Al2 As2 Ga3 N3 (C2) by DFT (PBEsol) → ΔH<sub>f</sub> -0.55 eV per atom